DFT results

At the LDA level, the Ruddlesden-Popper form of Sr₃Ti₂O₇ (pseudomorphic (001) layer on SrRuO₃, I4/mmm symmetry) (remark: not checked against measurements) shows a theoretical band gap Eg of 1.89 eV.
According to HSE06, wurtzite Al0.67Sc0.33N with Y on 8.33% of the cation sites (stress-free, one quasi-random Al28Sc16Y4N48 cell) (remark: this method missed its lab check) has a theoretical band gap Eg (counting any defect levels) of 4.37 eV.
According to HSE06 on r2SCAN+rVV10 geometries, antipolar orthorhombic (Pbca) ZrO₂ doped with 12.5 cat.% Er, charge-compensated by oxygen vacancies on 3.12% of the O sites (0 GPa, Zr₂₈Er₄O₆₂ quasirandom supercell, single configuration) (remark: not checked against measurements; 4f levels left out) has a theoretical band gap Eg (counting any defect levels) of 5.30 eV.
According to LDA, the Ruddlesden-Popper form of Ca₂TiO₄ ((001) film, ε_biaxial = -2%, SG Pbca) (remark: not checked against measurements) has a theoretical band gap Eg of 2.63 eV.
According to HSE06 on r2SCAN+rVV10 geometries, cerium-doped tetragonal-phase Hf₀.₅Zr₀.₅O₂ (P42/nmc), doping level 6.25% of cation sites (0 GPa, Hf₁₅Zr₁₅Ce₂O₆₄ quasirandom supercell, single configuration) (remark: not checked against measurements) has a theoretical band gap Eg (counting any defect levels) of 4.28 eV.
According to HSE06 on r2SCAN+rVV10 geometries, AlN, layered hexagonal, buckling suppressed by constraint, Lu dopant on 8.33% of cation sites (lattice-matched in plane to wurtzite (0001), biaxially strained by -2%, one SQS supercell (Al₄₄Lu₄N₄₈)) (remark: this method missed its lab check) has a theoretical band gap Eg (counting any defect levels) of 4.10 eV.
At the r2SCAN level, wurtzite AlN co-doped with Mg (12.5% of cation sites) and W (4.17% of cation sites) (0 GPa, Al₄₀Mg₆W₂N₄₈ quasirandom supercell, single configuration) (remark: the same calculation in HSE06 missed its lab check) shows a theoretical band gap Eg (counting any defect levels) of 1.64 eV.
At the HSE06 on r2SCAN+rVV10 geometries level, polar orthorhombic ZrO₂ whose cation sites are 3.12% Al and 3.12% Ga, with 1.56% of the O sites vacant to compensate (fully relaxed, one Zr₃₀AlGaO₆₃ SQS, lowest unconstrained polarization switching pathway found for 32 f.u.) shows a theoretical band gap Eg (at the transition state) of 5.03 eV.
At the HSE06 on r2SCAN+rVV10 geometries level, ZrO₂:(La,Nb) in the polar Pca2₁ phase, on 6.25% and 6.25% of cation sites respectively ((001) film, biaxial strain ε = +2%, one quasi-random cation arrangement in a Zr₂₈La₂Nb₂O₆₄ cell) (remark: not checked against measurements) shows a theoretical band gap Eg (counting any defect levels) of 4.69 eV.
According to HSE06 on r2SCAN+rVV10 geometries, layer-ordered wurtzite AlN with Y on 8.33% of cation sites, all in every second (0001) cation layer (stress-free conditions, Al₄₄Y₄N₄₈ computational cell, concerted polarization reversal of the whole cell via the layered hexagonal geometry) has a theoretical band gap Eg (at the transition state) of 3.90 eV.
At the PBEsol level, tin-doped tetragonal-phase Hf₀.₅Zr₀.₅O₂ (P42/nmc), doping level 6.25% of cation sites (on a (001) polar-phase template at 0% epitaxial strain, in its own energetically favored orientation, one Hf₁₅Zr₁₅Sn₂O₆₄ quasirandom configuration) (remark: not checked against measurements) shows a theoretical band gap Eg (counting any defect levels) of 4.04 eV.
According to DD-PBE0 on r2SCAN+rVV10 geometries, rutile TiO2 ((100) film at -1% biaxial strain, space group Pnnm) (remark: not checked against measurements) has a theoretical band gap Eg of 3.06 eV.